Crystal & Symmetry & System & Theory & Result \\
\hline
FrKI$_2$ & R$\bar{3}$m, No. 166 & - & HSE & calculated smallest direct gap 4.555 eV; hole mass (harmonic mean over directions) 1.210 m_e \\
CdI2-type CaI$_2$ & - & - & MGGAC & calculated smallest direct gap 5.319 eV \\
TlAlPo$_2$ & I4/mcm, No. 140 & (100) surface plane, film 8.6 angstroms in thickness & HSE & calculated smallest direct gap 1.145 eV \\
ThCuAsO & P4/nmm, No. 129 & (100) surface plane, film 3.9 angstroms in thickness & HSE & calculated smallest direct gap 0.425 eV \\
InP & - & (110) surface slab, around 10 angstroms thick, outermost phosphorus swapped out for antimony & HISS+SOC & calculated smallest direct gap 1.331 eV \\
ordered Cd$_{0.4}$Zn$_{0.6}$S & C2, No. 5 & (100) surface plane, film 8.8 angstroms in thickness & PBEsol+D3(BJ) & calculated smallest direct gap 1.233 eV \\
InAl4Sb5 & I-4m2 & - & revTPSS & calculated smallest direct gap 1.097 eV \\
CdHfF6 & Fm-3m & (001) surface, 8.4 Å film & optPBE-vdW & calculated smallest direct gap 5.243 eV \\
ordered Mg$_{0.5}$Zn$_{0.5}$Se & Pmc2$_1$, No. 26 & (010) surface plane, film 7.1 angstroms in thickness & HSEsol & calculated smallest direct gap 3.265 eV \\
Ca$_2$AgAuAs$_2$ & P$\bar{6}$m2, No. 187 & (11$\bar{2}$0) surface plane, film 4.4 angstroms in thickness & LDA & calculated smallest direct gap 0.755 eV \\
BiInSe3 & Pnma & - & LDA & calculated smallest direct gap 1.293 eV \\
LuCuO$_3$ & Pnma, No. 62 & (100) surface plane, film 12.2 angstroms in thickness & r2SCAN+D3(BJ)-ATM & calculated smallest direct gap 0.439 eV \\
ordered In$_{0.6}$Ga$_{0.4}$P & Imm2, No. 44 & - & HSE & calculated smallest direct gap 1.690 eV \\
H2Cd2O3 & P-3m1 & sheet, 2 layers & r²SCAN & calculated smallest direct gap 1.379 eV \\
ordered MoS$_{1.2}$Se$_{0.8}$ & Cm, No. 8 & atomically thin sheet, 1 monolayer & HSE06+D3(BJ) & calculated smallest direct gap 2.044 eV \\
ordered In$_{0.5}$Al$_{0.5}$Cl$_3$ & C2, No. 5 & - & HISS & calculated smallest direct gap 6.090 eV \\